Computed values

monoclinic Se6 Sn2 Ta1 Te2 V1 (space group Pm) / rev-vdW-DF2 / formation energy from the elements -0.4 eV/atom